{"formula": "ZrAg3", "sg": "Pm-3m", "case": "on the lattice of VAg3", "xc": "PET-OMat-S (machine-learned potential)", "modulus of rigidity (Hill average) [GPa]": 22.60, "E_Hill [GPa]": 64.63, "elastic stiffness coefficient c11 [GPa]": 169.7, "elastic stiffness coefficient c12 [GPa]": 146.4, "elastic stiffness coefficient c44 [GPa]": 35.17, "VRH Poisson's ratio": 0.430}
{"formula": "Ag2BaGeSi", "sg": "I4mm", "xc": "PET-OMat-S (machine-learned potential)", "modulus of rigidity (Hill average) [GPa]": 31.82, "E_Hill [GPa]": 80.50, "elastic stiffness coefficient c11 [GPa]": 95.45, "elastic stiffness coefficient c12 [GPa]": 28.37, "elastic stiffness coefficient c13 [GPa]": 44.30, "elastic stiffness coefficient c33 [GPa]": 89.63}
{"formula": "CuPtBa2Sb2", "sg": "P-6m2", "xc": "MACE-MPA-0 (machine-learned potential)", "modulus of rigidity (Hill average) [GPa]": 26.00, "E_Hill [GPa]": 66.32, "elastic stiffness coefficient c11 [GPa]": 103.8, "elastic stiffness coefficient c12 [GPa]": 52.49, "elastic stiffness coefficient c13 [GPa]": 24.56, "elastic stiffness coefficient c33 [GPa]": 60.41}
{"formula": "BiPd9Fe2", "sg": "I4/mmm", "case": "I4/mmm order with 67% unlike pairs", "xc": "SevenNet-l3i5 (machine-learned potential)", "remark": "not the ground state", "modulus of rigidity (Hill average) [GPa]": 58.91, "E_Hill [GPa]": 159.4, "highest phonon frequency at q = 0 for the cell used in the calculation [cm-1]": 233.9, "ΔE vs. P4/mmm order [meV per atom]": 26.18, "VRH Poisson's ratio": 0.353, "polycrystalline P-wave velocity [km/s]": 4.794}
{"formula": "MnAg2SiSSe3", "sg": "Cm", "xc": "r2SCAN", "modulus of rigidity (Hill average) [GPa]": 15.67, "E_Hill [GPa]": 43.08, "maximum local spin moment [μB]": 4.389, "VRH Poisson's ratio": 0.375, "polycrystalline P-wave velocity [km/s]": 3.984, "transverse acoustic velocity vT in polycrystalline form [km/s]": 1.782}
{"formula": "ZrSiO4 (zirconium orthosilicate)", "sg": "I4_1/amd", "xc": "r2SCAN", "modulus of rigidity (Hill average) [GPa]": 107.3, "E_Hill [GPa]": 278.2, "elastic stiffness coefficient c11 [GPa]": 421.5, "elastic stiffness coefficient c12 [GPa]": 66.28, "elastic stiffness coefficient c13 [GPa]": 154.2, "measured": "shear modulus = 108.92 GPa (zircon, single crystal, 298 K, Hill average from single-crystal elastic constants, ultrasonic pulse), Young's modulus = 207 GPa (zircon, ceramic, sintered, 5-15% porosity), C11 = 424.4 GPa (zircon), C12 = 69.2 GPa (zircon), C13 = 154.2 GPa (zircon, single crystal, 298 K)"}
{"formula": "Zn3Cd2S2Se3", "sg": "Imm2", "xc": "Stillinger-Weber (force field)", "modulus of rigidity (Hill average) [GPa]": 29.62, "E_Hill [GPa]": 77.39, "VRH Poisson's ratio": 0.306, "polycrystalline P-wave velocity [km/s]": 4.552, "transverse acoustic velocity vT in polycrystalline form [km/s]": 2.405, "Debye temperature from elastic constants [K]": 279.8}
{"formula": "BiPbCdSb", "sg": "I2_12_12_1", "xc": "PET-OMat-S (machine-learned potential)", "modulus of rigidity (Hill average) [GPa]": 11.08, "E_Hill [GPa]": 29.64, "VRH Poisson's ratio": 0.337, "polycrystalline P-wave velocity [km/s]": 2.573, "transverse acoustic velocity vT in polycrystalline form [km/s]": 1.276, "Debye temperature from elastic constants [K]": 125.0}
{"formula": "InMnSi", "sg": "Pnma", "xc": "PBEsol", "modulus of rigidity (Hill average) [GPa]": 57.60, "E_Hill [GPa]": 147.2, "VRH Poisson's ratio": 0.278, "polycrystalline P-wave velocity [km/s]": 5.013, "transverse acoustic velocity vT in polycrystalline form [km/s]": 2.781}
{"formula": "IrLuSi3", "sg": "I4mm", "xc": "PET-OMat-S (machine-learned potential)", "modulus of rigidity (Hill average) [GPa]": 44.78, "E_Hill [GPa]": 120.7, "elastic stiffness coefficient c11 [GPa]": 163.5, "elastic stiffness coefficient c12 [GPa]": 112.3, "elastic stiffness coefficient c13 [GPa]": 102.6, "elastic stiffness coefficient c33 [GPa]": 236.7}
{"formula": "Li2NaCs2Br5", "sg": "P1", "case": "P1 order", "xc": "PET-OMat-S (machine-learned potential)", "modulus of rigidity (Hill average) [GPa]": 5.61, "E_Hill [GPa]": 14.55, "highest phonon frequency at q = 0 for the cell used in the calculation [cm-1]": 333.0, "ΔE vs. C2/m order [meV per atom]": 20.07, "VRH Poisson's ratio": 0.297, "polycrystalline P-wave velocity [km/s]": 2.399}
{"formula": "C22H12S4", "sg": "P-1", "xc": "rVV10", "remark": "doubtful: the cell isn't fully relaxed", "modulus of rigidity (Hill average) [GPa]": 5.18, "E_Hill [GPa]": 14.05, "VRH Poisson's ratio": 0.356}